Simulation summary

Q: What does HSE06 give for an ultrathin sheet of ScSb3Se2Te4 (remark: doubtful)?
A: The CBM depth below vacuum is 3.92 eV.

Task: estimate the LAK result for an ultrathin sheet of SnZnSSe (remark: doubtful).
Answer: CBM depth below vacuum 4.32 eV

Q: What does PBE give for an ultrathin sheet of MnBi2S4?
A: The CBM depth below vacuum is 4.60 eV.

Task: estimate the PBE+D3 result for an ultrathin sheet of HgGeBr5Cl (remark: doubtful).
Answer: CBM depth below vacuum 5.27 eV